Simulation summary

Calculations on a thin (101̄0)-oriented layer of Pt (approximately 10 Å thick) with r2SCAN yield an average DOS within approximately ±0.2 eV of the Fermi level of 1.289 states/eV per atom.
Calculations on Co₁₁Ir [P6̄m2] with TM yield an average DOS within approximately ±0.4 eV of the Fermi level of 0.951 states/eV per atom, an electron spin polarization in an energy window around EF of -49.49 % and a maximum site-projected spin moment of 1.717 μ_B.
With r2SCAN, we obtain for Pd substituting for Ru in RuSn2 [I4/mcm] (1 in 8) a length of lattice vector a of 6.410 angstrom, a unit-cell parameter c of 5.755 angstrom, an avg. dopant–NN distance (10 neighbors) of 2.852 angstrom and a lattice volume change on a per-atom basis of 0.650 %.
Calculations on a 2D slab of MoS₄W [Pc] (2L) with LDA yield an electron affinity χ of 4.26 eV.